amorphous InGaZnO4 of low density (4.75 g/cm³), Ga atom (bonded to 4 O; 3.79 Å from the defect) at interstitial H (charge +1; as a hydroxyl; nearest metals Ga at 2.4 Å, Ga at 2.6 Å, Zn at 2.7 Å, Zn at 2.9 Å and In at 3.2 Å) / HSE06 on r²SCAN geometries (remark: such values missed their lab check; a learned potential made the glass; the sign means little, as η is near 1) / ⁷¹Ga quadrupolar coupling constant C_Q: 18.4 MHz